1. tetragonal Ru₃IrNiAl₅ (space group P4mm), iron substituting for nickel, substitution level 1/4: GGA-PBEsol (remark: doubtful) net spin magnetisation per cell 1.665 μ_B, max. atomic spin moment m_s 1.420 μ_B
2. cubic Y₂O₃, barium substituting for yttrium (site 1 of 2), substitution level 1/16: HSE06 (remark: doubtful: it includes the strain energy of another functional's geometry) substitution energy E_sub 6.50 eV
3. tetragonal LaIrSbO (space group P4/nmm), (101) facet, 7.6 Å thin film: HSE06 (remark: doubtful: it includes the strain energy of another functional's geometry) γ_surf 0.95 J m⁻²
4. rhombohedral SrCa₂Zn₂Si₂ (space group R3̄m), neutral calcium self-interstitial, supercell of 28 atoms: r²SCAN+SOC average DOS within approximately ±0.4 eV of the Fermi level 0.399 states/eV per atom
5. rhombohedral ordered Cd₀.₈Hg₀.₂S₀.₄Se₀.₆ (space group R3m), (112̄0) facet, 4.2 Å thin film: r²SCAN γ_surf 0.29 J m⁻²
6. Y2O2Te (space group I4/mmm), neutral H interstitial, 25-atom cell, from the pure elements: PET-MAD-S 1.6 (machine-learned potential) energy of formation 1.41 eV
7. tetragonal BaAgSeF (space group P4/nmm), (100) facet, 8.6 Å thin film: r²SCAN+SOC (remark: doubtful: it includes the strain energy of another functional's geometry) γ_surf 0.62 J m⁻²
8. orthorhombic As₅P (space group Aem2): LDA wavenumber of the lowest-lying optical phonon at the Brillouin zone centre (negative if imaginary) 16.62 cm-1
9. YAgZrS4 (space group Imma), neutral Y vacancy, 28-atom cell: HSE06 calculated maximum bandgap in the neighbourhood of the Fermi energy 1.399 eV, calculated energy of the lowest unoccupied state relative to the highest occupied state 0.000 eV
10. orthorhombic BaCrO₄ (space group Cmcm), (001) facet, 15.9 Å thin film: rVV10 E_vac − E_VBM 6.93 eV
11. monoclinic Co₃Ni₅Ge₈ (space group Pm): r²SCAN+SOC average DOS within approximately ±0.4 eV of the Fermi level 0.357 states/eV per atom
12. SrH2S2 (space group P-3m1), neutral H vacancy, 45-atom cell, from the pure elements: HSE06+D3(BJ) (remark: doubtful: it includes the strain energy of another functional's geometry) energy of formation 1.81 eV
13. trigonal YGaGe (space group P3m1), (112̄0) facet, 10.3 Å thin film: r²SCAN (remark: doubtful: the cells may differ in a second way, such as a distortion that only some of them made, so their differences needn't come from the stated change) γ_surf 0.95 J m⁻²
14. hexagonal RuCoNi₂ (space group P6̄m2), (112̄0) facet, 6.4 Å thin film: HISS (remark: doubtful: the run may have ended in a false, metastable or unconverged electronic or spin state) total magnetic moment per atom 1.33 Bohr magnetons per atom
15. monoclinic ordered Hf₀.₇₅Zr₀.₂₅O₂ (space group Pm): MACE-MPA-0 (machine-learned potential) bulk modulus 221 GPa
16. rhombohedral LaZnSbS (space group R3̄m), scandium substituting for lanthanum, substitution level 1/8: HSEsol calculated maximum bandgap in the neighbourhood of the Fermi energy 0.374 eV, calculated energy of the lowest unoccupied state relative to the highest occupied state 0.374 eV